Computed values

| formula | case | functional | remark | energy of the pre-reaction complex relative to the gas-phase molecule and the bare glass [eV] |
|---|---|---|---|---|
| non-crystalline SiCN hydrogenated to 39 at.% H (cell formula Si36N22C28H54) | reaction Si-H + H2S → Si-SH + H2 of one molecule with one Si-H bond, Si–H 1.5 Å, one bond taken as typical, target Si bearing 1 H, 1 N and 2 C, outgoing H linked to 1 Si | r2SCAN+rVV10 | not checked against measurements; the glass is a bond-switching model | -0.46 |